First-principles data

I-covered Ge(100) at 6.3 I atoms/nm², starting from the clean p(2×2) buckled-dimer surface, 1.28 nm² supercell by r²SCAN+rVV10 (remark: this method missed its lab check on level shifts) -> highest occupied level of the slab's upper half (relative to vacuum) -5.54 eV, lowest unoccupied level of the slab's upper half (relative to vacuum) -4.41 eV
O-adsorbed GaAs(110) (θ = 17.7 O/nm², initially adsorbate-free surface), 1.35 nm² supercell by HSE06//r²SCAN+rVV10 (remark: a rebuilt layer, which a real surface needn't reach; r2SCAN+rVV10 missed its lab check on level shifts) -> highest occupied level of the slab's upper half (relative to vacuum) -6.17 eV, lowest unoccupied level of the slab's upper half (relative to vacuum) -3.71 eV
(001) surface of anatase TiO2, initially bare, after O→S exchange of 7.0 per square nanometre, 1.28 nm² supercell by r²SCAN+rVV10 (remark: the starting surface has a lower form) -> highest occupied level of the slab's upper half (relative to vacuum) -7.16 eV, lowest unoccupied level of the slab's upper half (relative to vacuum) -5.89 eV
SrO-terminated tetragonal SrTiO3(001), initially bare, with 0.8 O per nm² each replaced by 2 Cl, 1.21 nm² supercell by HSE06//r²SCAN+rVV10 -> highest occupied level of the slab's upper half (relative to vacuum) -6.32 eV, lowest unoccupied level of the slab's upper half (relative to vacuum) -2.70 eV
AlN(10-10), with one OH on each top Al and one H on each top N, after replacing 6.5 OH per nm² by Br, 0.93 nm² cell by r²SCAN+rVV10 (remark: the starting surface has a lower form) -> highest occupied level of the slab's upper half (relative to vacuum) -6.22 eV, lowest unoccupied level of the slab's upper half (relative to vacuum) -2.67 eV
initially bare α-quartz SiO2(0001), closed by siloxane bridges, after replacing 0.7 O per nm² by S, 1.44 nm² supercell by HSE06//r²SCAN+rVV10 -> highest occupied level of the slab's upper half (relative to vacuum) -8.10 eV, lowest unoccupied level of the slab's upper half (relative to vacuum) -1.31 eV
bixbyite-structure Y2O3(111) slab, originally clean, partially S-exchanged (1.5 O per nm² replaced), 1.94 nm² supercell by HSE06//r²SCAN+rVV10 -> highest occupied level of the slab's upper half (relative to vacuum) -6.09 eV, lowest unoccupied level of the slab's upper half (relative to vacuum) -2.62 eV
Cl/Si0.5Ge0.5(100)-p(2×2) (buckled dimers) at 4.9 Cl nm⁻², from the clean surface, 1.23 nm² supercell by HSE06//r²SCAN+rVV10 (remark: one random arrangement of the alloy; r2SCAN+rVV10 missed its lab check on level shifts) -> highest occupied level of the slab's upper half (relative to vacuum) -6.28 eV, lowest unoccupied level of the slab's upper half (relative to vacuum) -5.29 eV
initially unpassivated, dimerized silicon (100) in the buckled p(2×2) structure, after taking up 6.8 HCl per nm² by adsorption, 1.18 nm² supercell by HSE06//r²SCAN+rVV10 (remark: a rebuilt layer, which a real surface needn't reach; r2SCAN+rVV10 missed its lab check on level shifts) -> highest occupied level of the slab's upper half (relative to vacuum) -6.33 eV, lowest unoccupied level of the slab's upper half (relative to vacuum) -4.26 eV
GaN(10-10) terminated with one F per top Ga and one H per top N, after adsorption of 4.1 HF per nm², 0.99 nm² supercell by HSE06//r²SCAN+rVV10 (remark: a rebuilt layer, which a real surface needn't reach) -> highest occupied level of the slab's upper half (relative to vacuum) -8.52 eV, lowest unoccupied level of the slab's upper half (relative to vacuum) -4.93 eV
diamond(100)-(2×1), with one H on each dimer atom, after replacing 15.8 H per nm² by F, 1.01 nm² cell by r²SCAN+rVV10 (remark: this method missed its lab check on level shifts) -> highest occupied level of the slab's upper half (relative to vacuum) -8.27 eV, lowest unoccupied level of the slab's upper half (relative to vacuum) -3.26 eV
β-Si3N4(10-10) carrying NH2 at 4.5 per nm² and NH at 4.5 per nm², with 0.8 NH2 per nm² converted to Cl, 1.32 nm² supercell by r²SCAN+rVV10 -> highest occupied level of the slab's upper half (relative to vacuum) -5.07 eV, lowest unoccupied level of the slab's upper half (relative to vacuum) -0.81 eV